{"formula": "clean GaAs(110)", "case": "reaction Ga(CH3)3(g) → Ga(CH3)2* + CH3* (dissociative adsorption; Ga(CH3)2 goes to the As atom and CH3 to the Al atom) at two bonded surface atoms (bare Al and bare As), 1.35 nm² cell", "xc": "HSE06-D3(BJ)//r²SCAN+rVV10", "remark": "not checked against measurements", "E(product) − E(separated reactants) [eV]": -1.91}
{"formula": "reaction of WO(NH2)3F with NH3 to form WO(NH2)4 and HF in the gas phase", "xc": "transition-state theory with Eckart tunneling on ωB97M-V//ωB97X-D3(BJ)", "remark": "this method missed its lab check on rates", "common logarithm of the high-pressure limiting rate coefficient in cm³ molecule⁻¹ s⁻¹ at 100 °C": -26.0, "common logarithm of the high-pressure limiting rate coefficient in cm³ molecule⁻¹ s⁻¹ at 200 °C": -22.7, "common logarithm of the high-pressure limiting rate coefficient in cm³ molecule⁻¹ s⁻¹ at 300 °C": -20.9, "common logarithm of the high-pressure limiting rate coefficient in cm³ molecule⁻¹ s⁻¹ at 400 °C": -19.7}
{"formula": "gas-phase dissociation Co(NH2)(iPr-amd)⁺ → Co(iPr-amd) + NH2⁺", "case": "iPr-amd: N,N'-diisopropylacetamidinato", "xc": "ωB97M-V//ωB97X-D3(BJ)", "remark": "not checked against measurements; a ground state's spin is unsure", "D(0 K) [eV]": 7.59}
{"formula": "a shorted capacitor of polar (Pca21) Hf0.5Zr0.5O2 (001) between Si-ended CoSi2(001) electrodes", "case": "8 cation planes thick, ordered alloy, fluorite-type CoSi2 strained to fit the film, abrupt single-domain model, polarization counted from cubic fluorite, with 1/2 O removed and 1/2 F added for each outermost cation at its top interface, polarized away from the top interface, at the interface that the polarization points away from", "xc": "r²SCAN+rVV10", "remark": "not checked against measurements; the electrode is strained by up to 5.1%", "maximum height of the film's O atoms above its outermost cation plane [Å]": 1.20}
{"formula": "reaction NH* → H* + N* on Al/Co-terminated CoAl(110) precovered with 6.6 Al(CH3) per nm²", "case": "0.91 nm² surface supercell", "xc": "RPBE//rev-vdW-DF2", "remark": "an adsorbed state may be short-lived; the barrier may be too high, as the path starts above the reactants' lowest state; the layer rearranges into a higher form than its reference, and a lower one may exist", "activation energy from the adsorbed reactant [eV]": 2.10}
{"formula": "short-circuited metal/insulator/metal stack of monoclinic P21/c HfO2(001) with Ta-terminated TaN(111) contacts on both sides", "case": "8 cation planes thick, clamped to the polar phase's lattice, twofold axis a along the polar phase's long axis, rock-salt TaN strained to fit the film, abrupt single-domain model", "xc": "HSE06 band edges on the r²SCAN+rVV10 line-up", "remark": "this method missed its lab check", "ΦBn averaged over both interfaces [eV]": 1.08, "hole injection barrier averaged over the top and bottom electrodes [eV]": 4.67}
{"formula": "CuAu-type In0.5Ga0.5As", "case": "H_i-C_As, In and Ga in alternate (001) planes (the real alloy is mostly random), charge 0, Cs symmetry, local vibrational mode: the 3rd highest of 6, a bend or wag of H across its bond to C", "xc": "HSE06 at r²SCAN's lattice", "remark": "the structure may be metastable in r2SCAN", "harmonic vibrational frequency (64-site supercell, single k-point) [cm⁻¹]": 777}
{"formula": "O adsorbed as a single atom on Rh(211) carrying 1.7 C5H4CH3 fragments/nm²", "case": "1.78 nm² surface supercell", "xc": "rev-vdW-DF2", "remark": "this method missed its lab check on clean surfaces; the layer has a lower arrangement that the search missed; the clean surface's cell may differ in width", "ΔE_ads relative to the clean surface (positive = weaker adsorption) [eV]": -0.02}
{"formula": "F-terminated rutile GeO2(110) (terminal fluorine 5.6 nm⁻², bridging fluorine 5.6 nm⁻²) with HF then adsorbed at a coverage of 1.9 nm⁻²", "case": "surface unit cell of 1.07 nm²", "xc": "rev-vdW-DF2//r²SCAN+rVV10", "remark": "sensitive to the slab's thickness", "change in the vacuum level from the unmodified surface, with potentials aligned deep in the slab [eV]": 0.27}
{"formula": "α-cristobalite SiO2 (101) with silanol number αOH = 4.9 nm⁻² (single silanols)", "case": "N atom (in C9H17HfN2O3; bonded to 2 C and Hf; accepting an H bond from O; one of 2 alike) of the adsorbed product of the step O-Hf(C5H5)(NMe2)2* + O3 → O-Hf(NMe2)2(C5H5O3)* (earlier: HfCp(NMe2)3 binds at O-H and loses NMe2 as HNMe2), areal coverage of 0.61 per square nanometer", "xc": "HSE06 ΔSCF on r²SCAN+rVV10 geometries", "remark": "not checked against measurements; the product may have lower forms", "N 1s CLS referenced to N bonded to 2 C and Hf in free CpHf(NMe2)3, average of 3 like atoms [eV]": 0.66}
{"formula": "product complex of the gas-phase protolysis Rh(CH2CHCHCH2)Cp + CH3SH → Rh(CH2CHCHCH2)(CH3S) + CpH", "case": "spin singlet", "xc": "PBE0-D3(BJ)//ωB97X-D3(BJ)", "remark": "not checked against measurements", "enthalpy minus the summed enthalpies of the isolated reactants, all at 298 K [kJ/mol]": 19.7}
{"formula": "amorphous phase of In-Ga-Zn-O with 1:4:1 cation stoichiometry", "case": "O atom (of a hydroxyl; neighbours Ga at 1.87 Å (which has 4 O), Ga at 2.15 Å (5 O), In at 2.34 Å (6 O); H at 0.995 Å; 1.0 Å from the defect) at interstitial H (charge +1; as a hydroxyl; nearest metals Ga at 2.2 Å, Zn at 2.4 Å, Ga at 2.7 Å, In at 2.8 Å and In at 2.9 Å)", "xc": "DFT (r2SCAN)", "remark": "not checked against measurements; a learned potential made the glass; without the cell's charged background, about 0.2 eV higher per unit of positive charge; with the core hole its sign may differ", "O 1s BE shift (initial state only) vs. mean O BE of the defect-free film [eV]": 1.19, "change in the atom's initial-state O 1s binding energy on introducing the defect [eV]": 1.47}
{"formula": "substitutional Mg on the Zr site in amorphous Ru50Zr50", "case": "unweighted average over sites", "xc": "DFT (r2SCAN)", "remark": "not checked against measurements; a learned potential made the glass; only 1 site gave a value", "ΔE_sub, reference: bulk Mg, bulk Zr [eV]": 1.16}
{"formula": "amorphous Ga-Zn-O with Ga:Zn = 1:2", "case": "Ga atom (neighbours O at 1.75, 1.78 and 1.80 Å; nearest metal Zn at 3.12 Å; 2.46 Å from the defect) at an O vacancy (charge +2; the missing O was bonded to 1 Ga and 2 Zn; nearest metals Zn at 2.1 Å, Zn at 2.1 Å, Ga at 2.5 Å, Zn at 2.9 Å and Zn at 3.3 Å)", "xc": "LAK ΔSCF on r²SCAN geometries", "remark": "not checked against measurements; a learned potential made the glass; includes a lasting rearrangement of the glass; without the cell's charged background, about 0.2 eV higher per unit of positive charge", "XPS chemical shift ΔEb of the Ga 2p level relative to its mean in the defect-free film [eV]": 0.90}
{"formula": "CH3OH adsorbed on Mo(321) with a precoverage of 3.6 N(CH3)2 nm⁻²", "case": "1.11 nm² surface supercell", "xc": "rev-vdW-DF2", "remark": "this method missed its lab check on clean surfaces", "adsorption energy (negative values indicate binding) [eV]": -0.36, "ΔE_ads relative to the clean surface (positive = weaker adsorption) [eV]": 0.67}
{"formula": "interstitial C near the interface of nitrided SiO2 on 4H-SiC(11-20)", "case": "2.3 Å into the 4H-SiC from interface 2, bonded to 1 C + 1 N + 1 Si at charge +2, bonded to 4 Si at charge -1", "xc": "TASK", "remark": "one site in one model; the defect moves or rebonds away from this site; its depth differs with its charge; the same calculation in HSE06 missed its lab check", "U_eff = E(q+1) + E(q−1) − 2E(q) at q = +1 [eV]": 1.87, "U_eff = E(q+1) + E(q−1) − 2E(q) at q = 0 [eV]": 1.86}